Calculations on an In atom (bonded to 4 O; 3.37 Å from the defect) at an O vacancy (charge +2; the missing O was bonded to 2 In and 1 Ga; nearest metals Ga at 2.1 Å, In at 2.5 Å, In at 2.5 Å, Ga at 2.6 Å and Ga at 3.3 Å) in am-InGaZnO4 with r2SCAN (remark: such values missed their lab check, which had only other elements; a learned potential made the glass; the sign means little, as η is near 1) yield a ¹¹⁵In NMR quadrupolar coupling parameter C_Q of 178 MHz and an EFG tensor asymmetry of 0.95.

Calculations on the gas-phase dissociation Ti(vinyl)Cl3⁺ (rearranged) → Ti(vinyl)Cl2⁺ + Cl with ωB97M-V//ωB97X-D3(BJ) (remark: not checked against measurements; unsure, as CCSD(T) disagrees) yield an E_diss at 0 K of 3.05 eV.

Calculations on the reaction SiH2Cl2(g) → SiHCl2* + H* (dissociative adsorption) at the two atoms of one dimer (bare Si and bare Si) on clean Si(001)-(2×1) with one Ge atom in the nearest equivalent top-layer site not bonded to the reaction site (lateral cell area of 2.36 nm²) with transition-state theory on RPBE//r2SCAN+rVV10 (remark: r2SCAN+rVV10 missed its lab check on barriers) yield a log10 r (r in s⁻¹ per free site), from the gas phase at 1 Torr and 400 °C of -2.0, a log10 r (r in s⁻¹ per free site), from the gas phase at 1 Torr and 600 °C of -1.2, a log10 r (r in s⁻¹ per free site), from the gas phase at 1 Torr and 800 °C of -0.7 and a log10 r (r in s⁻¹ per free site), from the gas phase at 1 Torr and 1000 °C of -0.3.

With HSE06 on r2SCAN geometries, we obtain for a Zn atom (bonded to 3 O; 2.57 Å from the defect) at interstitial H (charge -1; as a hydroxyl; nearest metals Zn at 2.4 Å, Zn at 2.4 Å, Zn at 2.6 Å, Zn at 2.6 Å and Zn at 3.3 Å) in amorphous Ga-Zn oxide (Ga:Zn = 1:5) (remark: such values missed their lab check; a learned potential made the glass; it may ionize in a larger cell; metals trap two of the electrons, and in HSE06 such forms are almost never as stable as charge +1; includes a lasting rearrangement of the glass) an electric quadrupole interaction constant C_Q(⁶⁷Zn) of 55.8 MHz.

With r2SCAN, we obtain for substitutional indium neighboring an interstitial carbon atom (In_Si–C_i) in c-Si (charge -1, Cs symmetry, atom: the defect's C, with 3 Si as neighbours) a largest eigenvalue of the on-site force-constant matrix (all other atoms held fixed) of 45.3 eV/Å², an on-site force constant along the intermediate principal axis (all other atoms fixed) of 21.8 eV/Å² and a smallest eigenvalue of the on-site force-constant matrix with all other atoms held fixed of 1.74 eV/Å².

With HSE06 on r2SCAN+rVV10 geometries, we obtain for polar orthorhombic (Pca21) HfO2 with Ti on 6.25% of the cation sites ((001) film at 0% biaxial strain, one quasi-random Hf30Ti2O64 cell) (remark: not checked against measurements) a calculated band-gap energy (counting any defect levels) of 4.68 eV.

Calculations on a pair of neutral Al and Cl atoms in vacuum (lowest-energy electronic solution found, vs. two non-interacting atoms) with scalar-relativistic r2SCAN (remark: not checked against measurements) yield a two-body interaction energy at 0.9 Å separation of 91.24 eV, a two-body interaction energy at 1 Å separation of 62.64 eV, a two-body interaction energy at 1.1 Å separation of 41.89 eV, a two-body interaction energy at 1.2 Å separation of 26.47 eV, a two-body interaction energy at 1.3 Å separation of 15.41 eV and a two-body interaction energy at 1.4 Å separation of 7.809 eV.

With HSE06 on r2SCAN geometries (VASP), we obtain for copper interstitial at an intrinsic-type stacking fault with (111) fault plane in cubic Ge (Fd-3m) (charge state +1) (remark: not checked against measurements) a segregation energy at the lowest-energy site in the fault (negative = bound) of -0.117 eV.

With PBEsol (partly with r2SCAN force constants) + T-matrix and Boltzmann transport, we obtain for an interstitial hydrogen atom (H_i) in zinc-blende InP (defects of charge +1, ignoring scattering from mobile carriers) (remark: the same calculation in r2SCAN missed its lab check on dopants that give free carriers; the defect's scattering is probably a little low; rough, as an atom is too loosely held to be harmonic) a critical defect density nc for a 10% loss of lattice thermal conductivity (LTC) at room temperature of 1.3e+18 cm⁻³ and a critical defect density nc for a 50% loss of lattice thermal conductivity (LTC) at room temperature of 3e+19 cm⁻³.

With ωB97X-D3(BJ), we obtain for gaseous RuO3 (name: ruthenium trioxide) a Ru(center)–O(ligand) distance of 1.655 Å and an angle O-Ru-O of 120 deg.

With ωB97M-V//r2SCAN+rVV10, we obtain for PH3 on hydroxylated wurtzite ZnO(0001) (5.6 bridging OH/nm²) (coverage 0.92 × 10¹⁴ cm⁻², molecular state) (remark: not checked against measurements; the slab has an unscreened polarization field; a bond of the surface opens) an adsorption energy E_ads (negative = exothermic) of -0.41 eV.

With DD-r2SCAN, we obtain for a ruthenium-on-hafnium substitution (Ru_Hf) in monoclinic HfO2 (P2_1/c) (spin magnetic moments of 1 and 0 μB in charge states -1 and -2, respectively) (remark: such values missed their lab check) a Franck–Condon relaxation energy in charge state -1 after a vertical transition from charge state -2 of 0.97 eV, a Huang-Rhys parameter for charge state -1, from the relaxed geometry of charge state -2 of 21, an effective phonon energy ħΩ in charge state -1, along the -1/-2 configuration coordinate of 40 meV, a Franck–Condon relaxation energy in charge state -2 after a vertical transition from charge state -1 of 0.93 eV, a Huang-Rhys parameter for charge state -2, from the relaxed geometry of charge state -1 of 21 and an effective phonon energy ħΩ in charge state -2, along the -1/-2 configuration coordinate of 37 meV.